Calculated properties

According to r²SCAN+rVV10, the ytterbium bismuth chloride YbBiCl6 in C2, #5 has an EFG Vzz (Bi) of 3.55 ×10²¹ V/m², an asymmetry parameter of the electric field gradient at Bi of 0.51, an absolute value of eQV_zz/h at the bismuth nucleus of 36.2 MHz and a highest nuclear quadrupole resonance frequency of bismuth of 5.91 MHz.